{"formula": "As_Si at the graded SiO2/Si(001) interface", "case": "1.69×10¹⁴/cm²", "xc": "hybrid DFT (HSE06)", "remark": "a nearly equal site gives another shift; includes band bending; an idealized interface; this method failed its lab check", "potential step from the dopant (rise of SiO2's bands against Si's) [eV]": -0.74}